First-principles data

According to r2SCAN, cubic ordered MgTe₀.₁₂₅S₀.₈₇₅ [F4̄3m] has a mass per unit volume of 2.37 g/cc, an E_compound − E_competing phases of 60 meV atom⁻¹ and an atomization energy per atom of 3.83 eV per atom.
At the r²SCAN+rVV10 level, Ti5CuSn3 [P63/mcm] shows a mass per unit volume of 6.89 g/cc, an E_compound − E_competing phases of -16 meV atom⁻¹, an atomization energy per atom of 4.76 eV per atom and a density of states at the Fermi level of 0.64 per eV per atom.
At the r2SCAN level, orthorhombic CaCo₂O₄ [Cmcm] shows a mass per unit volume of 5.58 g/cc and an atomization energy per atom of 5.04 eV per atom.
At the r2SCAN level, rhombohedral La₃Ti₄O₁₂ [R32] shows a mass per unit volume of 5.62 g/cc, an E_compound − E_competing phases of 22 meV atom⁻¹, an atomization energy per atom of 6.96 eV per atom and a density of states at the Fermi level of 0.16 per eV per atom.
At the r2SCAN level, ZrNb2AlC2 [R-3m] shows a mass per unit volume of 6.42 g/cc, an E_compound − E_competing phases of 21 meV atom⁻¹, an atomization energy per atom of 6.95 eV per atom and a density of states at the Fermi level of 0.35 per eV per atom.
At the r2SCAN level, monoclinic Ca₂BiScO₆ [P2₁/c] shows a mass per unit volume of 5.56 g/cc and an atomization energy per atom of 5.44 eV per atom.
Experiment gives GeO2 (P3121) a density of 4.23 g/cm³ (trigonal, C8 type) and a cohesive energy of 4.9094 eV per atom (hexagonal, 0 K). At the r2SCAN level, quartz-type germanium oxide shows a mass per unit volume of 4.26 g/cc and an atomization energy per atom of 4.95 eV per atom.
According to r2SCAN, SrGaGeN3 [P21] has a mass per unit volume of 5.51 g/cc, an E_compound − E_competing phases of 17 meV atom⁻¹ and an atomization energy per atom of 4.48 eV per atom.
Experiment gives SiO2 (phase not stated) a density of 2.65 g/cm³ (crystalline) and a cohesive energy of 6.43 eV per atom (heats of formation). According to r2SCAN, tetragonal silicon dioxide [I4̄2d] has a mass per unit volume of 2.23 g/cc, an E_compound − E_competing phases of 6 meV atom⁻¹ and an atomization energy per atom of 6.47 eV per atom.
According to r2SCAN, rhombohedral W₈Ge [R3̄] has a mass per unit volume of 18.13 g/cc, an E_compound − E_competing phases of 121 meV atom⁻¹, an atomization energy per atom of 7.39 eV per atom and a density of states at the Fermi level of 0.51 per eV per atom.
At the r2SCAN level, trigonal Cu₂Mg₇S₈ [P3̄m1] shows a mass per unit volume of 3.17 g/cc and an atomization energy per atom of 3.93 eV per atom.
At the r2SCAN level, tetragonal Y₃C₅ [P4/mmm] shows a mass per unit volume of 4.53 g/cc, an E_compound − E_competing phases of 93 meV atom⁻¹, an atomization energy per atom of 6.67 eV per atom and a density of states at the Fermi level of 0.19 per eV per atom.
According to r2SCAN, tetragonal BeZnGa₄SnGeP₈ [P4̄2₁m] has a mass per unit volume of 4.10 g/cc, an E_compound − E_competing phases of 8 meV atom⁻¹ and an atomization energy per atom of 3.59 eV per atom.
At the r²SCAN+rVV10 level, tetragonal Ba₄As₂Br [I4̄2d] shows a mass per unit volume of 5.28 g/cc, an E_compound − E_competing phases of 59 meV atom⁻¹, an atomization energy per atom of 3.88 eV per atom and a density of states at the Fermi level of 0.57 per eV per atom.
At the r2SCAN level, tetragonal ScZrTiRu₃ [P4mm] shows a mass per unit volume of 8.42 g/cc, an E_compound − E_competing phases of 26 meV atom⁻¹, an atomization energy per atom of 6.27 eV per atom and a density of states at the Fermi level of 0.29 per eV per atom.
At the PBEsol level, hexagonal Hf₂V₃Si [P6₃/mmc] shows a mass per unit volume of 9.57 g/cc, an E_compound − E_competing phases of 68 meV atom⁻¹ and a density of states at the Fermi level of 1.30 per eV per atom.